Simulation summary

1. Mg4Te3S in Pm-3m: DFT-PBEsol (remark: doubtful: the cell and its end members may not have kept one structure) mixing enthalpy with respect to Fm-3m MgTe and Fm-3m MgS 96.90 meV atom⁻¹